optB88-vdW//rev-vdW-DF2 predicts that the reaction Ta(CH3)2* → Ta(CH3)* + CH3* on Si-terminated TaSi2(10-12) (remark: this method puts whole depositions too far uphill) has a reaction energy relative to isolated adsorbed species, without coadsorbate interactions of -0.48 eV.